{"compound": "triclinic InSe3", "space_group": "P1", "method": "rev-vdW-DF2", "density [g/cm³]": 5.06, "energy above competing phases [meV/atom]": 57}
{"compound": "La2IrCu", "space_group": "P21/m", "method": "r2SCAN", "density [g/cm³]": 9.06, "energy above competing phases [meV/atom]": 1, "cohesive energy [eV/atom]": 5.26, "states at Fermi level [per eV per atom]": 0.74}
{"compound": "rhombohedral Sr6BiAl(BO3)6", "space_group": "R-3", "method": "r2SCAN", "density [g/cm³]": 4.68, "energy above competing phases [meV/atom]": -11, "cohesive energy [eV/atom]": 6.21}
{"compound": "FeB-type zirconium monogermanide", "method": "r2SCAN+rVV10", "density [g/cm³]": 7.30, "energy above competing phases [meV/atom]": -29, "cohesive energy [eV/atom]": 5.93, "states at Fermi level [per eV per atom]": 0.17}
{"compound": "tetragonal CuCd2InS4", "space_group": "I-42m", "method": "r2SCAN+rVV10", "density [g/cm³]": 4.82, "energy above competing phases [meV/atom]": 10, "cohesive energy [eV/atom]": 3.42}
{"compound": "rhombohedral CoNi3Ga", "space_group": "R-3m", "method": "r2SCAN", "density [g/cm³]": 9.12, "energy above competing phases [meV/atom]": 131, "cohesive energy [eV/atom]": 4.40, "states at Fermi level [per eV per atom]": 0.77}
{"compound": "Mg3Ti2O7", "space_group": "Cmc21", "method": "r2SCAN", "density [g/cm³]": 3.85, "energy above competing phases [meV/atom]": 72, "cohesive energy [eV/atom]": 5.99}
{"compound": "chalcopyrite zinc tin phosphide", "method": "r2SCAN+rVV10", "density [g/cm³]": 4.57, "energy above competing phases [meV/atom]": -31, "cohesive energy [eV/atom]": 3.32, "measured": "density 4.52 g/cm³ (chalcopyrite, 298 K, X-ray)"}
{"compound": "monoclinic Ga2AlAsSe3", "space_group": "Cm", "method": "r2SCAN", "density [g/cm³]": 4.62, "energy above competing phases [meV/atom]": 26, "cohesive energy [eV/atom]": 3.53}
{"compound": "CaMn2O4", "space_group": "Pbcm", "method": "r2SCAN", "density [g/cm³]": 4.68, "energy above competing phases [meV/atom]": -43, "cohesive energy [eV/atom]": 5.34, "measured": "density 4.64 g/cm³ (marokite, measured specific gravity)"}
{"compound": "tetragonal NdBiO2Br2", "space_group": "P4mm", "method": "r2SCAN", "density [g/cm³]": 7.00, "energy above competing phases [meV/atom]": 5}
{"compound": "rhombohedral CdZnTeSe", "space_group": "R3m", "method": "r2SCAN+rVV10", "density [g/cm³]": 5.65, "energy above competing phases [meV/atom]": 32, "cohesive energy [eV/atom]": 2.70}
{"compound": "Cu5S4", "space_group": "I-42m", "method": "r2SCAN", "density [g/cm³]": 5.03, "energy above competing phases [meV/atom]": 5, "cohesive energy [eV/atom]": 3.75, "states at Fermi level [per eV per atom]": 0.65}
{"compound": "DyRhSi", "space_group": "Pnma", "method": "r2SCAN", "density [g/cm³]": 9.10, "energy above competing phases [meV/atom]": -9, "states at Fermi level [per eV per atom]": 0.43}
{"compound": "La2Pd3Al2", "space_group": "Cmcm", "method": "r2SCAN", "density [g/cm³]": 7.22, "energy above competing phases [meV/atom]": 3, "cohesive energy [eV/atom]": 4.79, "states at Fermi level [per eV per atom]": 0.52}
{"compound": "Au2Ga3", "space_group": "P-3m1", "method": "r2SCAN+rVV10", "density [g/cm³]": 10.76, "cohesive energy [eV/atom]": 3.46, "states at Fermi level [per eV per atom]": 0.331}
{"compound": "Zr3InC4", "space_group": "Pm-3m", "method": "r2SCAN", "density [g/cm³]": 6.83, "energy above competing phases [meV/atom]": 462, "cohesive energy [eV/atom]": 6.53, "states at Fermi level [per eV per atom]": 0.24}
{"compound": "rhombohedral Si2BP", "space_group": "R3m", "method": "r2SCAN", "density [g/cm³]": 2.58, "energy above competing phases [meV/atom]": 280, "cohesive energy [eV/atom]": 4.69, "states at Fermi level [per eV per atom]": 0.02}
{"compound": "tetragonal BaCdAsF", "space_group": "P4/nmm", "method": "r2SCAN+rVV10", "density [g/cm³]": 6.21, "energy above competing phases [meV/atom]": -31, "cohesive energy [eV/atom]": 3.99}
{"compound": "D03 Cu3Al", "method": "r2SCAN", "density [g/cm³]": 7.48, "energy above competing phases [meV/atom]": 17, "cohesive energy [eV/atom]": 4.00, "states at Fermi level [per eV per atom]": 0.26}
{"compound": "Mg3NF3", "space_group": "Pm-3m", "method": "r2SCAN", "density [g/cm³]": 3.21, "energy above competing phases [meV/atom]": -15, "cohesive energy [eV/atom]": 4.61, "measured": "density 3.18 g/cm³ (cubic, X-ray density, powder X-ray diffraction)"}
{"compound": "rhombohedral Li7TaO6", "space_group": "R3", "method": "r2SCAN", "density [g/cm³]": 4.21, "energy above competing phases [meV/atom]": 36, "cohesive energy [eV/atom]": 4.94}
{"compound": "half-Heusler MgPtSb", "method": "r2SCAN", "density [g/cm³]": 9.09, "energy above competing phases [meV/atom]": -101, "cohesive energy [eV/atom]": 4.10, "states at Fermi level [per eV per atom]": 0.40}
{"compound": "Mg2HgTe3", "space_group": "Cc", "method": "r2SCAN", "density [g/cm³]": 5.10, "energy above competing phases [meV/atom]": 11, "cohesive energy [eV/atom]": 2.55}